{"compound": "Y₃FeNi", "space_group": "C2/m", "method": "r2SCAN meta-GGA", "V/N [Å³ per atom]": 23.5}